| formula | space group | case | functional | net magnetic moment μ [μ_B/atom] |
|---|---|---|---|---|
| Co$_2$Sb | P4/nmm | - | PBEsol | 0.51 |
| O$_2$Ti | - | slab cut parallel to the (110) plane, approximately 8 Å thick, with Se on the outermost O sites | PBE | 0.14 |
| CsCl-type CoSi | Pm$\bar{3}$m | - | PBE | 0.28 |
| L10 FePt (1 1 0) surface | P4/mmm | 7.6 Å thick | PBEsol | 1.66 |